At the DFT-r2SCAN level, Hf3GaC (space group Cmcm) shows a vibrational free energy F_vib at T = 50 K of 41 meV per atom, a vibrational free energy F_vib at T = 100 K of 37 meV per atom, a vibrational free energy F_vib at T = 200 K of 20 meV per atom, a vibrational free energy F_vib at T = 298 K of -8 meV per atom, a vibrational free energy F_vib at T = 600 K of -132 meV per atom and a vibrational free energy F_vib at T = 1000 K of -356 meV per atom. At the DFT-r2SCAN level, Ca6Sn2NH (space group Fm-3m) shows a vibrational free energy F_vib at T = 50 K of 43 meV per atom, a vibrational free energy F_vib at T = 100 K of 40 meV per atom, a vibrational free energy F_vib at T = 200 K of 22 meV per atom, a vibrational free energy F_vib at T = 298 K of -5 meV per atom, a vibrational free energy F_vib at T = 600 K of -128 meV per atom and a vibrational free energy F_vib at T = 1000 K of -349 meV per atom. At the DFT-r2SCAN level, LaZnPO (space group R-3m) shows a vibrational free energy F_vib at T = 50 K of 41 meV per atom, a vibrational free energy F_vib at T = 100 K of 38 meV per atom, a vibrational free energy F_vib at T = 200 K of 23 meV per atom, a vibrational free energy F_vib at T = 298 K of -2 meV per atom, a vibrational free energy F_vib at T = 600 K of -119 meV per atom and a vibrational free energy F_vib at T = 1000 K of -333 meV per atom. According to DFT-r2SCAN, Rb3MgH5 (space group I4/mcm) has a vibrational free energy F_vib at T = 50 K of 81 meV per atom, a vibrational free energy F_vib at T = 100 K of 77 meV per atom, a vibrational free energy F_vib at T = 200 K of 60 meV per atom, a vibrational free energy F_vib at T = 298 K of 36 meV per atom, a vibrational free energy F_vib at T = 600 K of -70 meV per atom and a vibrational free energy F_vib at T = 1000 K of -262 meV per atom.